crystal, space group, case, method, remark, bulk modulus [GPa]
orthorhombic HfV4Mo, "Cmmm, no. 65", at the lattice parameters of TiV4Mo, PET-OMat-S (machine-learned potential), -, 200
tetragonal K2ScH5, "P4/mmm, no. 123", at the lattice parameters of K2AlH5, DFT-LDA, -, 38
orthorhombic Hg3STe2, "Imm2, no. 44", -, PET-OMat-S (machine-learned potential), -, 37
tetragonal BaSb4O6, "P4/mmm, no. 123", at the lattice parameters of BaV4O6, DFT (PBEsol), -, 475
CdGaSbSe, R3m, -, r2SCAN meta-GGA, -, 52
monoclinic ordered Nb0.5Ta0.5VC2, "C2/m, no. 12", -, PET-OMat-S (machine-learned potential), -, 281
rhombohedral Mn2Ti3GaS8, "R-3m, no. 166", -, MACE-MPA-0 (machine-learned potential), not the ground state, 84
trigonal AuNi2InSb, "P3m1, no. 156", -, DFT (PBEsol), -, 131
Pb3CdS2Se2, R-3m, -, MACE-MPA-0 (machine-learned potential), -, 51
monoclinic Mg2HgSe2Te, "Cm, no. 8", -, DFT (PBEsol), -, 45
Ba3HfZr2As6, C2/m, -, SevenNet-0 (machine-learned potential), -, 57
Ruddlesden–Popper Ba3Hf2S7, "I4/mmm, no. 139", -, PET-OMat-S (machine-learned potential), -, 62
tetragonal Ti2ZnGa, "P4/mmm, no. 123", -, DFT (PBEsol), -, 127
tetragonal CdSn4Se5, "I4/m, no. 87", -, PET-OMAD-S (machine-learned potential), -, 54
hexagonal Ni7Ag2, "P-62m, no. 189", at the lattice parameters of Ni7Cu2, r2SCAN meta-GGA, doubtful, 298
GaAl2B2Sb5, R3m, -, PET-MAD-S 1.6 (machine-learned potential), -, 63